Computed values

Calculations on holes in MgF₂ (magnesium fluoride) (Pbcn, no. 60) with r2SCAN + spin-orbit coupling (remark: The holes are so heavy that they may hop rather than move in bands, which the calculation assumes) yield a S at carrier concentration 1e+18 cm⁻³ and T = 300 K of 823 μV K⁻¹, a S at carrier concentration 1e+19 cm⁻³ and T = 300 K of 625 μV K⁻¹, a S at carrier concentration 1e+20 cm⁻³ and T = 300 K of 429 μV K⁻¹ and a S at carrier concentration 1e+21 cm⁻³ and T = 300 K of 246 μV K⁻¹.
Calculations on Ac2BiIrO8 (P-1) with r²SCAN yield an average on-site harmonic force constant for bismuth of 392 N/m, an average on-site harmonic force constant for actinium of 174 N/m, an average on-site harmonic force constant for iridium of 712 N/m and an average on-site harmonic force constant for oxygen of 174 N/m.